{"compound": "clean β-Si3N4(10-10) surface", "system": "etch step HF(g) → F (on 1 Si) + H (on 1 N), with the surface's N-Si parted (HF splitting its H-F bond, starting over Si and N), simulation cell of 1.32 nm²", "method": "r2SCAN+rVV10", "highest occupied level of the slab (before the step, relative to vacuum) [eV]": -5.13, "lowest unoccupied level of the slab (before the step, relative to vacuum) [eV]": -3.27, "change in the cell's outward dipole (at the transition state, from the surface before the step) [e Å]": 0.17}
{"compound": "Si(100)-(2×1), with one F on each dimer atom", "system": "etch step (*Si)2(*SiF)SiF + HCl(g) → (*Si)2SiClF + *SiHF (HCl breaking the Si-Si dimer bond), 1.18 nm² cell", "method": "r2SCAN+rVV10", "remark": "its k-points omit Γ, so the gap may be too wide", "highest occupied level of the slab (before the step, relative to vacuum) [eV]": -6.77, "lowest unoccupied level of the slab (before the step, relative to vacuum) [eV]": -5.34}
{"compound": "α-cristobalite SiO2 cut along the (101) plane and hydroxylated to 4.9 Q³ Si–OH groups per nm²", "system": "etch step (*O)3ZrF + HF(g) + H2O(g) → (*O)2ZrF2···*OH + H2O(g) (HF adding across the Zr-O back bond, with H2O as the proton's relay; Zr in place of the reacting Si atom), simulation cell of 1.63 nm²", "method": "r2SCAN+rVV10", "highest occupied level of the slab (before the step, relative to vacuum) [eV]": -8.23, "lowest unoccupied level of the slab (before the step, relative to vacuum) [eV]": -1.77, "highest occupied level of the slab (after the step, with any gaseous product gone, relative to vacuum) [eV]": -8.34, "lowest unoccupied level of the slab (after the step, with any gaseous product gone, relative to vacuum) [eV]": -2.40}